Simulation summary

Calculations on (Sc, Mo) co-doped rutile TiO2 with 2 Sc and 1 Mo on Ti sites in 8 formula units (lowest arrangement found, stress-free, space group Imm2, the ideal rutile cell's axes a ≤ b) with DFT (LDA) (remark: the same calculation in PBEsol on the r2SCAN+rVV10 structure missed its lab check) yield an optical dielectric constant ε_opt (E ∥ a) of 6.17, a bb component of the electronic dielectric tensor of 6.17 and an ε∞ (E ∥ c) of 6.93.

With r2SCAN + Landauer transport, we obtain for Cl on the Ru site at the Σ3 (112)[1-10] symmetric tilt grain boundary of CsCl-type RuAl (1.15 solute atoms per nm²) (remark: this method missed its lab check on pure metals' clean boundaries; may not be converged) an additional specific resistance due to the solute of 0.35 fΩ m², a resistance–area product (RA) of 1.01 fΩ m², an average reflection probability R of 57.8 % and a Landauer G/A of 0.5747 ×10¹⁵ S/m².

Calculations on substitutional Cl on the C site (Cl_C) in zinc-blende carborundum with DFT-HSE06 yield a zero-phonon line for hole capture in charge state +2 of 1.39 eV, a Franck-Condon shift dFC for capture of a hole by a center of charge +2 of 0.12 eV, a free-to-bound emission peak (radiative hole capture, initial q = +2) of 1.27 eV and an emission FWHM at 300 K for hole capture in charge state +2 of 0.19 eV.

Calculations on a Ga vacancy with added 3 H near the interface of amorphous SiO2 on amorphous InGaZnO4 (model 2) (2.4 Å into the amorphous InGaZnO4 from interface 1) with DFT-HSE06 (remark: one site in one model; this method missed its lab check) yield an isotropic hyperfine coupling constant A_iso of the 17O nucleus with the most spin density, charge state +1 of -70.1 MHz.

With HSE06 on r2SCAN+rVV10 geometries, we obtain for tetragonal (P42/nmc) ZrO2 with Y on 12.5% of the cation sites and compensating vacancies on 3.12% of the O sites, with the dopants clustered on neighbouring sites (stress-free, Zr28Y4O62 cell) (remark: not checked against measurements; the polar phase is strongly distorted) a highest occupied state relative to that of the ferroelectric Pca2_1 phase (anion alignment) of 0.16 eV and a conduction-band-minimum shift from the polar Pca21 phase's value, anion-aligned of 0.08 eV.

With ωB97M-V//ωB97X-D3(BJ), we obtain for gaseous Hf(CH2)(CH3)Cp2 a 2S + 1 of the lowest-energy spin state of 2.

Calculations on substitutional Cu on the Al site (Cu_Al) in sapphire (aluminum(III) oxide) (charge -2, Cu relaxed off the site, no free-carrier scattering, averaged over directions) with r2SCAN + T-matrix and Boltzmann transport (remark: this method missed its lab check on dopants that give free carriers; the defect's scattering is probably a little low; may not be converged in the phonon mesh) yield a lattice thermal conductivity at 300 K for a defect concentration of 1 × 10¹⁷ cm⁻³ of 39.5 W m-1 K-1, a lattice component of the thermal conductivity at 300 K with 1 × 10¹⁸ defects per cm³ of 39.3 W m-1 K-1, a κph (T = 300 K, n_def = 1 × 10¹⁹ cm⁻³) of 37.5 W m-1 K-1, a kph (300 K, defect conc. 1e20 cm⁻³) of 28.4 W m-1 K-1 and a κL at 300 K with 1 × 10²¹ defects/cm³ of 13.6 W m-1 K-1.

Calculations on the gas-phase reaction CH3CH2SH + Si(NH2)(OSiH3)3 → NH3 + Si(OSiH3)3(SCH2CH3) (second reactant: a molecular model of an amino group on oxide; surface modeled: silicon oxynitride) with transition-state theory with Eckart tunneling on PBE0-D3(BJ)//ωB97X-D3(BJ) (remark: not checked against measurements) yield a base-10 logarithm of the limiting high-pressure rate constant k∞ in cm³ molecule⁻¹ s⁻¹ at 100 °C of -30.2, a base-10 logarithm of the limiting high-pressure rate constant k∞ in cm³ molecule⁻¹ s⁻¹ at 200 °C of -27.5, a base-10 logarithm of the limiting high-pressure rate constant k∞ in cm³ molecule⁻¹ s⁻¹ at 300 °C of -25.7 and a base-10 logarithm of the limiting high-pressure rate constant k∞ in cm³ molecule⁻¹ s⁻¹ at 400 °C of -24.4.

With DFT-r2SCAN, we obtain for an interstitial Ni solute atom in hydrogen-containing amorphous silicon nitride (SiN:H, 20% H) (charge +3, mean over cells' lowest sites) (remark: the glass is a bond-switching model; charge or spin leaves the guest in some cells; the guest binds to a flaw of the glass in some cells) a Ni Bader charge of 0.94 e and a total magnetic moment of 1 Bohr magnetons.

Calculations on Sn-doped Si3Ge (P-4m2, 6.25% of Ge sites substituted, 7.5×10²⁰ cm⁻³) (ordered alloy, periodic array of neutral dopants, at the undoped r2SCAN lattice, no spin-orbit coupling) with DFT-r2SCAN (remark: not checked against measurements) yield an energy of the conduction valley at 0.33 of the way from Γ to Z relative to the band edge (undoped host) of 0.189 eV and a change on doping in the energy of the conduction valley at 0.33 of the way from Γ to Z relative to the band edge of 0.006 eV.

With r2SCAN+rVV10, we obtain for rock-salt MgO with 1 Be for Mg in 16 formula units ((111) film clamped to the lattice of TiN, space group Cm, pseudocubic axes a ≤ b ≤ c) (remark: this method missed its lab check; r2SCAN+rVV10 missed a lab check of how strain shifts anatase's soft mode) a soft-mode frequency ωs in the a direction of 377 1/cm, a polar soft-mode frequency ωSM along b of 377 1/cm, a soft-mode frequency along the c axis of 377 1/cm, a proportion of the ionic dielectric response along a arising from the soft phonon of 0.17, a b-axis soft-mode contribution normalized to the b-axis ionic dielectric constant of 0.16 and a soft-mode share of the c-axis lattice permittivity of 0.16.

Calculations on the band of the rock of CH2 bonded to C and Si (mixed with the bend of NH bonded to two Si; rock of CH2 bonded to two C; the lower in wavenumber of 2 such; one mode per cell) at the reacting site after the step N-H* + Si(nPr)Cl3 → N-Si(nPr)Cl2* + HCl on β-Si3N4(0001) with 6.0 NH2 and 6.0 NH per nm² (1.5 nm² cell) with rev-vdW-DF2 (remark: not checked against measurements; the product may have lower forms; less sure, as it couples to atoms that were held) yield an IR intensity per cell from the dynamic dipole normal to the surface of 4.9 km/mol.

With RPBE//r2SCAN+rVV10, we obtain for the etch step (*Si)GeCl3 → *SiCl + GeCl2(g) (GeCl2 leaving; once the site has reacted with 2 HCl) on Si0.5Ge0.5(100)(2×1) with two Cl per dimer (one on each atom) (at the Ge that starts bonded to Cl at 2.15, Cl at 2.16, Cl at 2.16 and Si at 2.45 Å, whose 2.16 Å bond breaks, whose 2.45 Å bond breaks, 1.22 nm² cell) (remark: r2SCAN+rVV10 missed its lab check on desorption; includes the strain of a crowded layer; may include the relief of strain in an etched pit; one random arrangement of the alloy) a reaction energy to separated products of -1.40 eV and a desorption energy of the gas-phase product of -0.36 eV.

With rev-vdW-DF2, we obtain for an ordered monolayer of the carboxylic acid C7H6O2 (R-COOH → RCOO* + ½ H2, R = phenyl) on unmodified ruthenium (0001) (remark: not checked against measurements; a small difference, which magnifies errors) a ΔE per added molecule (3.17 → 3.97 molecules/nm², ΔE < 0 favorable) of -2.3 eV and a ΔE per added molecule (3.97 → 4.54 molecules/nm², ΔE < 0 favorable) of -1.4 eV.

With optB88-vdW//rev-vdW-DF2, we obtain for the reaction Ni(CH2CHCH)(Cp)* → Ni(Cp)* + CH2CHCH* on Ni-terminated δ-Ni2Si(100) (axes b < a < c) (remark: this method puts whole depositions too far uphill) a reaction energy relative to isolated adsorbed species, without coadsorbate interactions of -0.05 eV.

With HISS, we obtain for Os on Hf's site in monoclinic HfO2 (P21/c) (net spin 1 μB at charge +3 and 2 μB at charge +2) (remark: the host itself traps this carrier about as well; this method missed its lab check) an E(3+/2+) - E_VBM of 0.59 eV and an E_CBM - E(3+/2+) of 5.98 eV.

Calculations on gaseous CH2BrI (name: bromoiodomethane) with ωB97M-V//ωB97X-D3(BJ) yield a weight of I-centered 5p orbitals in the vertical-ionization hole orbital of 85 %, a weight of Br-centered 4p orbitals in the vertical-ionization hole orbital of 14 % and a root-mean-square orbital radius r_rms of the electron removed by vertical ionization of 1.9 Å.

Calculations on Si–Si bond rupture on H₂O attack in aqueous medium (silicon represented by the cluster SiH2F–SiH3) (3 further explicit waters, in pure water, associative path) with r2SCAN-D4/SMD//B3LYP-D4 (remark: this method missed its lab check; the change with temperature is unreliable; the vibrations don't confirm a saddle) yield a log10 of the per-bond transition state theory rate in s⁻¹ at 80 °C in pure H2O of -0.8 and a log10 of the per-bond transition state theory rate in s⁻¹ at 160 °C in pure H2O of 0.3.

Calculations on an Al–F defect pair (Al_Ga–F_i) in alpha-gallium mononitride (charge +1, Cs symmetry, atom: the defect's F, with 1 N and 1 Al as neighbours) with DFT-r2SCAN yield a highest single-atom vibrational wavenumber with all other atoms frozen of 619 1/cm, an Einstein-oscillator wavenumber ν̃_E for one atom vibrating along its second-stiffest axis in an otherwise rigid lattice of 256 1/cm and an Einstein-oscillator wavenumber ν̃_E for one atom vibrating along its axis of smallest force constant in an otherwise rigid lattice of 120 1/cm.

With DFT-r2SCAN, we obtain for interstitial Ni in TiN (Fm-3m) (remark: not checked against measurements) an impurity formation energy of Ni with μ_Ni = E_bulk(Ni) of 6.12 eV.

With DFT-PBEsol, we obtain for the band of the Si-H stretch of SiH bonded to three Si (2 modes per cell) at the reacting site before the step SiH3Cl(g) → SiH3* + Cl* (at two bonded surface atoms (bare Si and bare Si)) on H/Si(110) (H-capped everywhere but the reacting site) (1.3 nm² cell) (remark: not checked against measurements) an IR intensity per cell from the dynamic dipole normal to the surface of 14 km/mol.

With ωB97M-V/SMD//B3LYP-D4 with 12 explicit outer waters, we obtain for [Pb(HO2)(H2O2)(OH)(H2O)]⁰(aq) (seesaw, singlet, ligand bound by 1 O and 1 OH, protonated at O ×2 and coordinated O; ligand, in any protonation state: peroxide) a sum of IAO charges on the outer-shell water molecules of -0.14 e.

Calculations on O interstitial in amorphous Ga-Zn-O (Ga:Zn = 2:1) (at a site where it rests at charge 0 as a peroxide ion, with O bonded to Zn at 1.94 Å, Ga at 2.20 Å, and O bonded to Ga at 1.90 Å, Zn at 2.00 Å, Fermi level at the conduction band minimum, against ½O2) with DFT-HSE06 (remark: a learned potential made the glass; not checked against measurements, and a related check on crystals missed; one site in one model) yield an energy of formation for charge state 0 of 1.08 eV and an energy of formation for charge state -2 of -1.47 eV.

With r2SCAN-D4//ωB97X-D3(BJ), we obtain for the gas-phase dissociative ionization e⁻ + InF2Cl → InF2⁺ + Cl + 2 e⁻ (remark: not checked against measurements) a minimum energy thermochemically required for the reaction at 0 K of 12.62 eV.

Calculations on outward diffusion of O at the Al-terminated θ-CuAl2(001) surface (1.4 O atoms/nm², from its most stable site 2.15 to 5 Å deep to that up to 2.15 Å deep) with rev-vdW-DF2 (remark: not checked against measurements) yield an overall barrier height excluding zero-point energy of 1.15 eV, a zero-point energy correction to the barrier of -0.02 eV and a pre-exp. factor (300 °C) of 9.4e+12 s⁻¹.

With DFT-HSE06, we obtain for substitutional Ga on the In site (Ga_In) in c-diindium trioxide (S6-symmetric In site, neutral) a distance between Ga and its 6 nearest O neighbours of 2.05 Å and a Ga–O bond-stretching force constant (6 nearest O neighbours) of 1.2 eV/Å².

With PBE0-D3(BJ)//ωB97X-D3(BJ), we obtain for the gas-phase dissociation HfCl4(SMe2) → HfCl4 + Me2S (remark: not checked against measurements) a 0 K bond dissociation energy of 0.81 eV.

With DFT-PBEsol, we obtain for an Al–vacancy defect pair (Al_In–V_In) in zinc-blende indium monophosphide (F-43m, cubic) (in the lowest form on its migration path) (remark: the same calculation in r2SCAN missed its lab check) a defect relaxation volume in charge state -3 at EF = E_VBM of -37.1 Å³ and a relaxation volume in charge state -3 with the Fermi level at the conduction band minimum of -75.7 Å³.

With harmonic transition-state theory on r2SCAN+rVV10//rev-vdW-DF2, we obtain for the reaction CH3NCH* → CH3N* + CH* on Si-terminated Mo3Si(110) (remark: the same calculation in rev-vdW-DF2 missed its lab check on barriers) a base-10 logarithm of the forward reaction rate constant in s⁻¹ at 200 °C of 3.8, a base-10 logarithm of the forward reaction rate constant in s⁻¹ at 300 °C of 5.5, a base-10 logarithm of the forward reaction rate constant in s⁻¹ at 400 °C of 6.7 and a log10 of the reverse reaction rate per site in s⁻¹ at unit coverages and 300 °C of 3.1.

Calculations on zirconium disilicide (Cmcm, orthorhombic) with PBEsol + Boltzmann transport (remark: the same calculation in r2SCAN missed its lab check) yield an electrical resistivity due to phonon scattering at 673 K, current along a of 34.7 micro-ohm cm, a ρb(673 K), phonon-limited of 81.8 micro-ohm cm, a phonon-limited electrical resistivity along c at 673 K of 29.4 micro-ohm cm and a directionally averaged electron-phonon resistivity at 673 K of 40.0 micro-ohm cm.

With DFT-r2SCAN, we obtain for an O atom (bonded to 3 In; 3.32 Å from the defect) at an O vacancy holding two H (charge 0; as two H on metals; the missing O was bonded to 4 In; nearest metals In at 2.1 Å, In at 2.1 Å, In at 2.3 Å, In at 2.5 Å and In at 3.5 Å) in amorphous indium zinc oxide with an atomic In:Zn ratio of 1:1 (remark: such values missed their lab check; a learned potential made the glass; includes a lasting rearrangement of the glass) a ¹⁷O NMR quadrupolar coupling parameter C_Q of 5.11 MHz and an asymmetry ηQ of the quadrupole coupling tensor of 0.12.

Calculations on an O vacancy with added H near the interface of amorphous HfO2 on amorphous In2O3 (0.6 Å into the amorphous In2O3 from interface 1) with HISS (remark: one site in one model; a lower structure may be missing; the passivant doesn't stay bonded at the defect; not checked against measurements) yield a binding energy of H relative to a free H atom (positive if bound), charge state +2 before and after binding of 2.87 eV.